Calculated properties

crystal & symmetry & method & elastic shear modulus [GPa] & E-modulus [GPa] & Poisson's ratio ν & density [g/cm3] & incompressibility K [GPa] & elastic anisotropy index Aᵁ \\
\hline
monoclinic Mn1 S4 V1 & P2/m & r²SCAN+rVV10 & 25.7 & 64.1 & 0.25 & 3.61 & 32.1 & 3.4 \\
cubic Co1 Ni1 Sc1 Sn1 & F-43m & r2SCAN & 77.4 & 195 & 0.26 & 7.69 & 133 & 0.45 \\
orthorhombic Al4 Au1 Co1 Y2 & Amm2 & r2SCAN & 58.1 & 145 & 0.25 & 6.00 & 93.1 & 0.58 \\
Ba2AuN & R-3m & r²SCAN+rVV10 & 18.7 & 49.1 & 0.31 & 7.32 & 42.7 & 1.6 \\